## Sc3PdAg2 (space group P4/mmm, no. 123), neutral Pd on the Sc site (Pd_{Sc}) (14-fold site), 24-atom cell, from the pure elements
DFT-PBEsol results
formation energy: 0.17 eV